Calculated properties

According to optB88-vdW, a Ge-for-Si substitution (site 1 of 2) in rhombohedral Sr3LaSi8 (strontium lanthanum silicide) (R32, #155) (1 in 16) (remark: doubtful: it includes the strain energy of another functional's geometry) has a substitution energy E_sub of -0.09 eV.
According to SevenNet-l3i5 (machine-learned potential), a C-for-N substitution in orthorhombic Hf3ZnN (hafnium zinc nitride) (Cmcm, #63) (1 in 6) has a substitution energy E_sub of 1.59 eV.
According to SevenNet-l3i5 (machine-learned potential), a Sb-for-Bi substitution (next to 2 La, 7 Li and 1 Y) in monoclinic Li-La-Y-Bi compound Li6LaYBi4 (P2/m, #10) (1 in 8) has a substitution energy E_sub of -0.46 eV.
According to DFT-PBEsol, a Sb-for-In substitution in B1 InN (1 in 16) (remark: doubtful) has a substitution energy E_sub of 1.29 eV.
At the PET-OMat-S (machine-learned potential) level, Ti substituting for Sn (site 2 of 3) in Sn3GeO8 (P2) (1 in 6) shows a substitution energy E_sub of -4.20 eV.
At the DFT-PBE level, a Co-for-Mn substitution in cubic Hf-Mn compound Hf2Mn (Fd-3m, #227) (1 in 8) (remark: doubtful: it includes the strain energy of another functional's geometry) shows a substitution energy E_sub of -0.57 eV.
According to DFT-r2SCAN, a Bi-for-Ti substitution in trigonal TiSnSe4 (titanium tin selenide) (P3m1, #156) (1 in 4) (remark: doubtful: it includes the strain energy of another functional's geometry) has a substitution energy E_sub of 3.41 eV.
According to DFT-PBE, a C-for-N substitution (site 7 of 8) in rhombohedral YSc5In2N8 (yttrium scandium indium nitride) (R3m, #160) (1 in 24) has a substitution energy E_sub of 3.23 eV.
At the PET-OMat-S (machine-learned potential) level, a Mn-for-Hf substitution in cubic Laves phase HfV2 (1 in 8) shows a substitution energy E_sub of 0.46 eV.
According to SevenNet-l3i5+D3(BJ) (machine-learned potential), Sb substituting for Se (site 1 of 2) in InGa3Se2S2 (P3m1) (1 in 8) has a substitution energy E_sub of 1.55 eV.
At the DFT-r2SCAN level, a Si-for-Ga substitution (site 6 of 6) in monoclinic Ga6AsSb5 (Cm, #8) (1 in 18) (remark: doubtful) shows a substitution energy E_sub of 1.33 eV.
At the PET-MAD-S 1.6 (machine-learned potential) level, a Mo-for-Nb substitution in delta′-NbN (P63/mmc, #194) (1 in 18) shows a substitution energy E_sub of 2.13 eV.
At the PET-OMat-S (machine-learned potential) level, a Nb-for-Hf substitution in trigonal HfZrTiSe6 (hafnium zirconium titanium selenide) (P3m1, #156) (1 in 4) (remark: doubtful: it includes the strain energy of another functional's geometry) shows a substitution energy E_sub of 1.84 eV.
At the DFT-PBE level, a Ga-for-Si substitution (site 2 of 2) in 4H-SiC (1 in 16) (remark: doubtful: it includes the strain energy of another functional's geometry) shows a substitution energy E_sub of 2.56 eV.
At the DFT-PBEsol level, a Pb-for-Ag substitution in trigonal LaAgZnAs2 (lanthanum silver zinc arsenide) (P3m1, #156) (1 in 6) shows a substitution energy E_sub of 1.67 eV.
At the DFT-r2SCAN level, Zn substituting for Al in ThAl2 (Fd-3m) (1 in 16) shows a substitution energy E_sub of 0.30 eV.